According to r2SCAN, YCuSbO (P4/nmm) has a bulk modulus of 82 GPa.